Ge2Si5 in Imm2, no. 44, neutral native Si interstitial, 28-site supercell | DFT-HSE06 | calculated HOMO-LUMO gap 0.000 eV
NiPtGeSi in Pmn2_1, no. 31, (100) slab, 5.3 Å thin film | DFT-r2SCAN | average DOS within approximately ±0.2 eV of the Fermi level 0.420 states/eV per atom